{"formula": "a-SiO2 slab with 4.1 surface OH per nm²", "case": "reaction [CH3O3S]* + Hf(NMe2)4 → NMe2* + [CH3O3S]Hf(NMe2)3 (Hf(NMe2)4 = tetrakis(dimethylamido)hafnium) at a full inhibitor layer of methanesulfonic acid (bound by MeSO3H + OH* → CH3SO3* + H2O; 3.4 per nm²), 1.45 nm² cell, gas at 10 Pa", "xc": "transition-state theory on HSE06-D3(BJ)//r2SCAN+rVV10", "remark": "not checked against measurements; an unconfirmed saddle; one patch of a glass that a learned potential made; the slab has a lower form; with estimated vibrations", "activation energy for reaction out of the adsorbed state from the Arrhenius equation at 250 °C [eV]": 0.87, "log10 of the rate constant from the adsorbed state in s⁻¹ at 250 °C": 4.8, "log10(k_rev/s⁻¹) at 250 °C": -1.7, "log10 of the reactive uptake coefficient at 250 °C": -9.8}